Simulation summary

According to PET-OMat-S (machine-learned potential), MnAg5 [Amm2] (remark: not the ground state) has a lowest ω_opt(Γ) (< 0 if imaginary) of 61.37 cm⁻¹.

According to SevenNet-l3i5 (machine-learned potential), tetragonal MgB2Se4 [I4/m] has a lowest ω_opt(Γ) (< 0 if imaginary) of 57.72 cm⁻¹.

At the SevenNet-l3i5 (machine-learned potential) level, Ru3PtNiAl5 [P4mm] shows a lowest ω_opt(Γ) (< 0 if imaginary) of 39.40 cm⁻¹.

According to CHGNet 0.3.0 (machine-learned potential), AlB2-type HfB2 [P6/mmm] (+2% uniaxial strain along [0001]) has a lowest ω_opt(Γ) (< 0 if imaginary) of 222.6 cm⁻¹.

According to MACE-MPA-0 (machine-learned potential), tetragonal Ti4MoCu3 [P4/mmm] has a lowest ω_opt(Γ) (< 0 if imaginary) of 78.36 cm⁻¹.

According to PET-OMat-S (machine-learned potential), IrNi3Ge2 [P3m1] has a lowest ω_opt(Γ) (< 0 if imaginary) of 39.88 cm⁻¹.

According to r²SCAN+D3(BJ), triclinic C10H10Cl2CdN6O2 [P-1] (at p = 1 GPa) has a lowest ω_opt(Γ) (< 0 if imaginary) of 28.02 cm⁻¹.

At the DFT (r2SCAN) level, orthorhombic YSc2AlN4 [Pmmm] shows a lowest ω_opt(Γ) (< 0 if imaginary) of -201.8 cm⁻¹.

According to MACE-MPA-0 (machine-learned potential), rhombohedral Li3TaS3Te [R3m] has a lowest ω_opt(Γ) (< 0 if imaginary) of 61.15 cm⁻¹.

At the EAM (force field) level, NiAg3 [P63/mmc] shows a lowest ω_opt(Γ) (< 0 if imaginary) of 55.39 cm⁻¹.

At the hybrid DFT (HSE06) level, Ba2PtCu [P21/m] shows a lowest ω_opt(Γ) (< 0 if imaginary) of 35.52 cm⁻¹.

According to MACE-MPA-0+D3(BJ) (machine-learned potential), tetragonal YHf2NbO8 [I-4m2] has a lowest ω_opt(Γ) (< 0 if imaginary) of -134.6 cm⁻¹.

According to PET-OMAD-S (machine-learned potential), orthorhombic LaAgZn2Si [Imm2] has a lowest ω_opt(Γ) (< 0 if imaginary) of 76.52 cm⁻¹.

At the BEEF-vdW level, MgAgP [P4/nmm] shows a lowest ω_opt(Γ) (< 0 if imaginary) of 52.23 cm⁻¹.

According to SevenNet-l3i5 (machine-learned potential), Bi3RuFe2O9 [P-3m1] has a lowest ω_opt(Γ) (< 0 if imaginary) of -187.0 cm⁻¹.

According to PET-OMat-S (machine-learned potential), tetragonal Au4In3Sb [I4/mmm] has a lowest ω_opt(Γ) (< 0 if imaginary) of 16.91 cm⁻¹.

According to DFT (PBEsol), tetragonal Hg2MgSTe2 [I-4m2] has a lowest ω_opt(Γ) (< 0 if imaginary) of 22.48 cm⁻¹.

At the MACE-MPA-0 (machine-learned potential) level, trigonal Ba3MgTa2S9 [P-3m1] shows a lowest ω_opt(Γ) (< 0 if imaginary) of -50.88 cm⁻¹.

At the DFT (LDA) level, NaCuSe [P63/mmc] shows a lowest ω_opt(Γ) (< 0 if imaginary) of 51.71 cm⁻¹.

According to PET-MAD-S 1.6 (machine-learned potential), rhombohedral PbMgSSe [R-3m] has a lowest ω_opt(Γ) (< 0 if imaginary) of 43.84 cm⁻¹.

According to HSE03, CdMn2O4 [Imma] has a lowest ω_opt(Γ) (< 0 if imaginary) of 68.23 cm⁻¹.

At the SevenNet-0 (machine-learned potential) level, tetragonal Ca2ScTaO6 [P4/mmm] shows a lowest ω_opt(Γ) (< 0 if imaginary) of -141.3 cm⁻¹.

At the PET-OMat-S (machine-learned potential) level, Hg2InAlCl4 [Cm] (remark: doubtful: it relaxed to a cell whose proportions differ from the given one's by over 8%) shows a lowest ω_opt(Γ) (< 0 if imaginary) of 12.17 cm⁻¹.

At the SevenNet-l3i5 (machine-learned potential) level, orthorhombic FeNi5 [Cmmm] shows a lowest ω_opt(Γ) (< 0 if imaginary) of 160.2 cm⁻¹.

At the PET-OMAD-S (machine-learned potential) level, trigonal Zn2Pb3SnS6 [P3m1] shows a lowest ω_opt(Γ) (< 0 if imaginary) of -98.10 cm⁻¹.

According to DFT (r2SCAN), CdCrSi4O10 [P4/ncc] has a lowest ω_opt(Γ) (< 0 if imaginary) of 21.63 cm⁻¹.

At the HSE06+D3(BJ) level, triclinic C14H16Ag2N6O8 [P-1] (at p = 2 GPa) shows a lowest ω_opt(Γ) (< 0 if imaginary) of 41.44 cm⁻¹.

At the MACE-MPA-0 (machine-learned potential) level, cubic ScMn2 [Fd-3m] shows a lowest ω_opt(Γ) (< 0 if imaginary) of 94.37 cm⁻¹.

At the AM05 level, hexagonal PtAs [P6_3/mmc] shows a lowest ω_opt(Γ) (< 0 if imaginary) of 47.12 cm⁻¹.

According to PET-OMat-S (machine-learned potential), monoclinic WNb10 [C2/m] has a lowest ω_opt(Γ) (< 0 if imaginary) of 37.00 cm⁻¹.

According to SevenNet-l3i5 (machine-learned potential), rhombohedral W8SiC3 [R-3m] has a lowest ω_opt(Γ) (< 0 if imaginary) of 72.76 cm⁻¹.

According to PET-MAD-S 1.6 (machine-learned potential), Cd4Zn2Se5Te [P3m1] has a lowest ω_opt(Γ) (< 0 if imaginary) of 22.31 cm⁻¹.